DFT results

formula  space group  case  method  remark  result  measured
InGa2As3  Imm2  +0.5% equibiaxial strain in (010)  PBEsol  -  a-axis lattice constant 4.118 Å; b-axis lattice constant 12.26 Å; unit cell dimension c 5.835 Å; theoretical density 5.400 g/cm³; average distance from each atom to its closest neighbor 2.480 Å; shortest As–X distance (X in the first shell) 2.452 Å  -
β-tin nitride  -  -  LAK  doubtful  hole eff. mass (directional harmonic avg.) 2.352 m0  -
NaPbI3  Pm-3m  -  MACE-MPA-0+D3(BJ) (machine-learned potential)  -  V/N 50.5 Å³ per atom  -
Au2Pb  Fd-3m  under biaxial strain of +3.6% in the (110) plane, other dimensions fixed  SCAN  -  theoretical energy band gap 0.00 eV  unstrained Au2Pb (Fd-3m): band gap = 0 eV (a metal, no gap)
titanium orthosilicate (TiSiO4)  Cmmm  +3% equibiaxial strain in (001)  r²SCAN  -  theoretical energy band gap 1.67 eV  -
BiCu3S3  R-3  +1.6% equibiaxial strain in (0001)  PBE+D3  -  theoretical energy band gap 0.50 eV  unstrained BiCu3S3 (wittichenite, P212121): band gap = 1.2 eV
ScGaAl2N4  Pm  -  PBEsol  -  V/N 11.6 Å³ per atom  -
TiGeSi  Fdd2  +1.5% strain along [010], no Poisson relaxation  PBE  -  electronic density of states near the Fermi level (within about 0.2 eV) 0.374 states/eV per atom  -